We ran PBE on ordered In0.75Ga0.25Sb (R3m, no. 160) (+2.25% [0001] uniaxial strain, lateral dimensions fixed) and found that its average nearest-neighbor distance ⟨d_NN⟩ is 2.831 Å, its shortest bond length from In to its first coordination sphere is 2.863 Å and its maximum distance from In to its first-shell neighbors is 2.912 Å.